We ran r²SCAN on NaZrPO5 (C2/c, monoclinic) and found that its ⟨d⟩ from the Na site to its 3 NNs is 2.338 Å.